First-principles data

We ran HSE on a Ni-on-Al substitution in alpha-Al2O3 (M_tot = 1 μ_B at q = 0, M_tot = 2 μ_B at q = -1) (remark: such values missed their lab check) and found that its free-to-bound emission linewidth at 0 K (electron capture in charge state 0) is 0.79 eV.
When substitutional In paired with substitutional In in Si (M_tot = 0 μ_B at q = 0, M_tot = 1 μ_B at q = -1) is calculated with HSE (remark: such values missed their lab check), the spectral width of the emission at T = 0 K (h⁺ capture, initial q = -1) is 0.13 eV.